Simulation summary

PdTeI (space group P42/mmc), (001) surface, 8.4 Å film; r²SCAN+SOC; electronic density of states near the Fermi level (within about 0.2 eV): 0.518 states/eV per atom
ScZnIn(11-20) (space group P63mc), slab thickness = 4.5 Å; DFT-PBEsol; electronic density of states near the Fermi level (within about 0.2 eV): 0.797 states/eV per atom